orthorhombic ordered Hf$_{0.5}$Zr$_{0.5}$O$_2$ (Cmmm), sodium replacing hafnium (Na$_\text{Hf}$), under the most favourable growth conditions for the dopant, Δμ_Na = -2.29 eV and Δμ_Hf = -9.21 eV relative to the elemental phases; r²SCAN with HSE06 band edges + a polaron self-interaction correction (remark: the host itself is unstable; the chemical potentials are unsure; not checked against measurements); charge-state -2 formation energy (E$_F$ at the VB maximum): 7.19 eV
cubic Ir (Fm$\bar{3}$m), Re replacing Ir at the coherent twin interface with (111) twin plane; r²SCAN; Bader charge of Re at the site nearest the fault plane: 0.81 e; d$_{min}$(Re–X) at the site nearest the fault plane, X = any neighboring atom: 2.693 Å; net atomic charge of Re from Bader analysis, far from the fault: 0.83 e; Re nearest-neighbour distance far from the fault plane: 2.698 Å; defect relaxation volume away from the fault, in the bulk-like region: 0.3 Å^3
self-trapped holes (a peroxide at charge +2) in amorphous In-Zn oxide (In:Zn = 1:2), on atoms within a few Å of an O site at the top of the valence band, originally bonded to Zn at 1.99 Å, In at 2.12 Å, In at 2.41 Å, Zn at 2.49 Å; DD-PBE0 (remark: a learned potential made the glass; not checked against measurements, and a related check on crystals missed; a single hole may be bound too weakly; one site in one model; includes a lasting rearrangement of the glass; a lower form of another sort isn't counted); effective correlation energy U_eff: -0.93 eV
bare W(110), reaction Hf(OtBu)4 → Hf(OtBu)3* + OtBu* (Hf(OtBu)4 = tetrakis(tert-butoxo)hafnium) at a full inhibitor layer of butylphosphonic acid (bound by BuPO3H2 → PC4H10O3* + ½ H2; 5.4 per nm²), 1.48 nm² cell, gas at 10 Pa; transition-state theory on optB88-vdW//r²SCAN+rVV10 (remark: not checked against measurements; a structure isn't fully relaxed; a surface atom is drawn up, over an unknown barrier; from a constrained structure, not a true saddle; the final products' energy is unknown; the top may be a constrained point on the way into the layer; with estimated vibrations); log10 of the site-normalized net reaction rate in s⁻¹ at 150 °C, with competing channels neglected: -103.9; log10 of the site-normalized net reaction rate in s⁻¹ at 250 °C, with competing channels neglected: -85.5; log10 of the site-normalized net reaction rate in s⁻¹ at 350 °C, with competing channels neglected: -72.9
surface reaction cyclo[C(CH$_2$CH$_3$)(O)CCHCHCH](ads) → cyclo[C(CH$_2$CH$_3$)(O)CCCHCH](ads) + H(ads) on Ru(10$\bar{1}$5); r²SCAN+rVV10//rev-vdW-DF2 (remark: not checked against measurements); Δ$_r$E for separately adsorbed species: -0.26 eV
Si$_{22}$C$_{22}$O$_{33}$H$_{66}$ model of organosilicate glass (SiCOH) with a methyl-to-silicon ratio of 1, reaction Si-CH3 + NH3 → Si-NH2 + CH4 of one molecule with one Si-CH3 bond, one representative 1.85 Å Si–C bond, first shell of attacked Si: 3 O + 1 C, of leaving C: 3 H + 1 Si at 110°, 111° and 112° from the bond, values at the reaction saddle point; r²SCAN+rVV10 (remark: the glass is a bond-switching model); imaginary frequency (rest of the glass fixed): 1305 cm^-1; Si···C separation of the attacked centre and the leaving atom: 2.28 Å; separation between the Si under attack and the incoming molecule's N: 1.86 Å; distance between the N of the molecule and the transferred H: 1.35 Å; distance between the leaving C and the transferred H: 1.34 Å
fifth intermediate in the aqueous cleavage of the Si-N bond of SiF3-NHSiH3 (a cluster model of silicon nitride) by water (helped by F⁻), 3 further explicit waters, etchant at 1 mol/L, associative path; at this point: adduct; ωB97M-V/SMD//B3LYP-D4; Si(central)–N(leaving) Wiberg index: 0.41; partial charge on the central Si from IAO population analysis: 1.94 e; IAO charge on the leaving N: -0.94 e
Si(100)-2×1 fully covered by F-Si-Si-F dimers, recoil ejection of F from the surface, kick 50° from the outward normal at a random open azimuth to the F atom, which has 1 F-Si bond to the surface and is outermost, 1.18 nm² cell at 0 K, one trajectory after a recoil of 9.212 eV; r²SCAN molecular dynamics; local magnetic moment in the atomic spheres of the F at 9.76 fs: 0.00 μ_B; local magnetic moment in the atomic spheres of the F at 22.88 fs: 0.00 μ_B; local magnetic moment in the atomic spheres of the F at 44.21 fs: 0.60 μ_B; local magnetic moment in the atomic spheres of the F at 64.37 fs: 0.62 μ_B; local magnetic moment in the atomic spheres of the F at 83.08 fs: 0.63 μ_B